Computed values

| Formula | Space group | Functional | Mixing energy relative to AuCuInGaTe₄ and AuCuInGaSe₄ in the I-4 structure [meV per atom] |
|---|---|---|---|
| triclinic AuCuInGaTe₂Se₂ | P1 | PBE0 | 10.19 |